DFT (r2SCAN) gives substitutional S (Ni site) at the (011) twin boundary of NiSi in the MnP structure (GB solute coverage = 3.01 atoms nm⁻²) (remark: the solute changed the boundary's structure) a shortest S–Ni interatomic distance of 2.19 Å, a shortest S–Si interatomic distance of 2.20 Å, a net atomic charge of the S solute from Bader analysis of -1.45 e and a GB expansion along the plane normal, referenced to the clean GB of 0.35 Å.